First-principles data

[PBEsol ΔSCF on r2SCAN geometries] MgO (Fm-3m), Li on Mg's site next to a vacancy of O, charge -1, atom: O with 5 Mg at 2.04 to 2.08 Å and 1 Li at 2.17 Å, 2.2 Å from the defect (remark: such values missed their lab check): O 1s core-level binding energy shift from the defect-free crystal = -0.80 eV
[PBEsol ΔSCF on HSE06+D3(BJ) geometries] amorphous HfO2/monolayer MoS2 stack, O atom (bonded to 2 Hf at 1.91 to 1.97 Å with an angle of 122°; 2.3 Å from the defect's centre; 1.2 Å into the amorphous HfO2 from the interface) at an O vacancy (charge +2; 3.1 Å into the amorphous HfO2 from the interface) in a stack (remark: atoms' shifts narrowly missed their lab check; one small model of the interface): O 1s core-level shift (CLS) referenced to the same atom in the defect-free cell = 0.89 eV, initial-state O 1s binding energy shift relative to the same atom in the defect-free structure = 0.81 eV, core-hole screening contribution to the O 1s shift with respect to the same atom in the absence of the defect = 0.08 eV